Calculated properties

Within PBEsol, rock-salt NbC [Fm-3m] (at 1.5 GPa) (remark: without LO-TO splitting) is found to have an ω_max(Γ) of 548 cm^-1. Experiment gives NbC (Fm-3m) at ambient pressure a zone-centre TO phonon of 17 THz (zone-centre optical mode, TO and LO not distinguished).
Ag2Ni2OF6 [Fd-3m] was studied in PBE+U, where its magnetic moment per atom equals 0.00 Bohr magnetons per atom.